Computed values

| Crystal | Symmetry | Case | Functional | Result |
|---|---|---|---|---|
| monoclinic BaSrCrO4 (110) surface | P21/m | 8.0 Å film | DFT (r2SCAN) | surface energy 0.69 J/m² |
| GaAl2As3 | Pmn21 | (100) surface, 10.0 Å film | hybrid DFT (HSE06) | electron affinity 4.26 eV |